DFT results

At the r²SCAN level, ordered Ga0.5Al0.5N in P3m1, No. 156 (remark: doubtful: it includes the strain energy of another functional's geometry) shows an energy relative to the Cm order with 50% unlike pairs of 3.064 meV/atom.